DFT results

When NaLiSnF6 (P312) is calculated with LDA, the E_form is -3.05 eV atom⁻¹. When Zr3HfCN3 (P4/mmm) is calculated with PBEsol, the E_form is -1.73 eV atom⁻¹. When Mn2Ni3 (I4/mmm) is calculated with MACE-MPA-0 (machine-learned potential) (remark: not the ground state; doubtful: it relaxed to a cell whose proportions differ from the given one's by over 8%), the E_form is -0.04 eV atom⁻¹. When Zn2PAs3 (Cmc21) is calculated with PET-OMAD-S (machine-learned potential), the E_form is -0.05 eV atom⁻¹.